First-principles data

r²SCAN predicts that the H_i-V_Sc associate in cubic Sc2O3 (Ia-3) (charge state 0, at the Sc site coordinated by 6 O at 2.08–2.16 Å) (remark: such values missed their lab check, which had only other elements) has an initial-state Sc 2p binding-energy shift from the perfect crystal (one atom 3.7 Å from the defect's centre) of -0.33 eV.